Computed values

Si(100)-(2×1), with one Br on each dimer atom, after replacing 3.4 Br per nm² by F, 1.18 nm² cell by r2SCAN+rVV10 (remark: from a provisional projection) => arithmetic mean of the F-Si ICOHP over added F atoms bonded to 1 Si -8.15 eV, average F–Si ICOBI of added F atoms coordinated to 1 Si 0.67